Calculated properties

compound, space group, case, theory, remark, result
manganese selenide (MnSe), I-4m2, "point defect Fe_Mn, 1/16 substitution", HSE06, doubtful: it includes the strain energy of another functional's geometry, substitution energy 0.8 eV
Al2NP, Pmc21, "(110) surface, 9.0 Å film", HSE06, -, ⟨dNN⟩ 1.956 Å; extent of the slab's atomic coordinates along the surface normal 7.828 Å; shortest interatomic distance 1.763 Å
YbNiC2, Amm2, "neutral Yb vacancy, 32-atom cell", r2SCAN, 4f moments left out, density of states N(E) averaged over approximately EF ± 0.4 eV 0.322 states/eV per atom; net spin magnetization integrated over the cell 0.001 μB; largest single-site spin moment (m_max) 0.000 μB
intermetallic Ti4AuGa3, P4/mmm, "point defect In_Ga (site 2 of 2), 1/12 substitution", BEEF-vdW, -, density of states N(E) averaged over approximately EF ± 0.4 eV 0.829 states/eV per atom